Computed values

Au6Zn8Sn [R-3]
functional: DFT (PBEsol)
lattice constant a: 7.562 Å
lattice constant c: 15.97 Å

RbS2Sc [R-3m]
functional: r2SCAN meta-GGA
computed smallest direct gap: 2.861 eV